Simulation summary

Within r2SCAN+U, Na$_{2}$LiCeI$_{6}$ (space group R3, no. 146) is found to have a size of the spin moment per cerium atom with spin-orbit interaction included of 0.99 Bohr magnetons and a total m$_{s}$ (with SOC) of 0.98 μB per formula unit.

Within r2SCAN+rVV10, Rb$_{2}$TaBr$_{4}$Cl$_{2}$ (space group C2/m, no. 12) is found to have a size of the spin moment per tantalum atom with spin-orbit interaction included of 0.52 Bohr magnetons.